Simulation summary

Compound	Symmetry	System	Method	Theoretical band-gap energy [eV]	observed
Mo2GaC MAX phase	No. 194	+2% [1-100] uniaxial strain	LAK	0.00	unstrained Mo2GaC (MAX phase, P63/mmc): band gap 0 eV (a metal, no gap)